Computed values

Hf5N5SO (Cm) by r2SCAN meta-GGA -> DOS near EF (about ±0.4 eV) 0.100 states/eV per atom, mixing energy relative to Hf5N5O2 and Hf5N5S2 in the C2/m structure 46.11 meV atom⁻¹